Mo2As2O (space group R-3m), uniaxial ε_[0001] = +3%, ε⊥ = 0
functional: DFT (PBEsol)
calculated energy gap: 0.00 eV